First-principles data

Within HSE06+D3(BJ), a 2D sheet of rhombohedral ScSiSe3 (No. 148) (4 layers) is found to have an electron band mass of 0.49 m₀.
Within SG4, rhombohedral Hf3ZrSe6 (No. 148) is found to have a near-Fermi-level density of states (DOS, window half-width ≈ 0.4 eV) of 0.473 states/eV per atom.
Measurements on bulk La2Sb (I4/mmm) find a band gap of 0 eV (a metal, no gap). A (101) slab of tetragonal La2Sb (No. 129) (8.2 Å film) was studied in DFT-HSE06, where its calculated bandgap energy equals 0.0 eV.
orthorhombic Ti7Rh (No. 71) was studied in DFT-PBEsol (remark: without LO-TO splitting), where its ω_max(Γ) equals 266 cm⁻¹.
Neutral interstitial O in cubic Sc3SiC (No. 221) (40-atom cell, from the pure elements) was studied in DFT-r2SCAN, where its ΔE_f equals -4.4 eV.
Within DFT-HSE06, a (001) slab of monoclinic InHBr (No. 12) (8.9 Å film) (remark: doubtful: it includes the strain energy of another functional's geometry) is found to have a surface energy of 0.0 J/m2.
monoclinic AuCoS2 (No. 13) was studied in DFT-PBEsol, where its lowest ω_opt(Γ) (< 0 if imaginary) equals 57.09 cm⁻¹.
Within DFT-r2SCAN, a (010) slab of orthorhombic CaTi2N3 (No. 71) (8.3 Å film) is found to have a workfunction of 2.7 eV.
A neutral O-site vacancy (site 2 of 2) in monoclinic Ba5LaO6 (No. 12) (36-atom cell) was studied in BEEF-vdW, where its near-Fermi-level density of states (DOS, window half-width ≈ 0.4 eV) equals 0.289 states/eV per atom.
Within r2SCAN+SOC, tetragonal Hf5MoRu4 (No. 123) is found to have a near-Fermi-level density of states (DOS, window half-width ≈ 0.2 eV) of 0.428 states/eV per atom.
Within AM05+U, Cd-site Ga in cubic Cs2CdNiF6 (No. 225) (1 in 4) (remark: not the ground state) is found to have a net spin magnetisation per cell of 7 Bohr magnetons and a highest spin magnetic moment among all atomic sites of 1.846 Bohr magnetons.
Within SG4, a (100) slab of tetragonal MgHg4STe4 (No. 119) (6.8 Å film) is found to have an electron affinity of 4.2 eV.
Sc2Hf3N4 (P-3m1) was studied in DFT-r2SCAN, where its cell length a equals 3.200 Å and its cell length c equals 12.96 Å.
Within DFT-r2SCAN, tetragonal Y2CoZn (No. 123) is found to have a near-Fermi-level density of states (DOS, window half-width ≈ 0.4 eV) of 0.614 states/eV per atom, a spin polarization P close to the Fermi level of 3.80 % and a highest spin magnetic moment among all atomic sites of 1.534 Bohr magnetons.
A thin (110)-oriented layer of OsAl (about 11 Å thick, with Fe for the outermost Os) was studied in DFT-HSE06 (remark: doubtful: the cells may be in different spin or electronic states, so their differences needn't come from the stated change), where its near-Fermi-level density of states (DOS, window half-width ≈ 0.2 eV) equals 0.395 states/eV per atom and its spin polarization P close to the Fermi level equals -15.88 %.
Cd substituting for Zn in ScHf2Rh4Zn (R-3m) (1 in 4) was studied in optPBE-vdW, where its near-Fermi-level density of states (DOS, window half-width ≈ 0.4 eV) equals 0.582 states/eV per atom.